[PBEsol] TiMoC2 (R-3m, no. 166): volume = 10.0 Å^3/atom